DFT results

cadmium zinc sulfide Cd3Zn2S5 (Cm), (010) facet, 4.0 Å thick layer by DFT (PBEsol) -> E_vac − E_CBM 3.65 eV
TaSi3C4 (P3m1), neutral vacant Si site (site 2 of 3), 32-atom cell, chemical potentials of the pure elements by PET-OMAD-S (machine-learned potential) -> E_form 5.92 eV
Ge2SSe (P21/m), sheet, 2 layers by DFT (PBE) -> hole effective mass (harmonic mean over directions) 0.319 mₑ
chalcopyrite-type CuPN2, (110) facet, 6.2 Å thick layer by PBE+D4 (remark: doubtful: it includes the strain energy of another functional's geometry) -> γ_surf 1.91 J/m2